Simulation summary

Compound; Symmetry; Theory; Volume [Å³ per atom]
Hf2N2Se; Immm; r2SCAN; 17